- bare Si(100), with buckled dimers (p(2×2)), In atom (bonded to 2 Si of the surface) of reacted InCl3 (split into In (on Si) and 3 × Cl (on Si)), coverage 0.85 per nm²: r²SCAN+rVV10 (remark: other products may be lower) smallest r(In–Si) to a substrate atom 2.69 angstrom, d_max(In–Si) to the surface 2.70 angstrom, height above the topmost non-hydrogen atom of the adsorbate-free surface 1.4 angstrom